According to r²SCAN+rVV10, a surface Mo atom (bonded to 10 Mo, and to O and C of the adsorbate; level with the adsorbate-free surface's top heavy atom; one of 3 alike) beside intact adsorbed Cr(CO)6 on clean Mo(110) surface (coverage 0.89 per nm²) has a shortest bond length Mo-Mo of 2.65 Å, a longest bond length Mo-Mo of 3.21 Å, a bond length Mo-O (to the adsorbate) of 2.13 Å and a bond length Mo-C (to the adsorbate) of 2.21 Å. According to HSE06 ΔSCF on r²SCAN+rVV10 geometries, an N atom (in C11H24N3Zr; bonded to 2 C and Zr; N-C 1.44 to 1.45 Å, N-Zr 2.11 Å) of reacted ZrCp(NMe2)3 (turned into C11H24N3Zr (with H from the slab, on O)) on OH-terminated anatase TiO2(001) (4.7 terminal OH nm⁻²) (coverage 0.78 per nm²) (remark: not checked against measurements; the real surface's full reconstruction is left out; other products may be lower) has a core-level N 1s binding-energy shift (relative to N bonded to 2 C and Zr in gaseous ZrCp(NMe2)3, a mean over 3 such atoms) of -0.34 eV.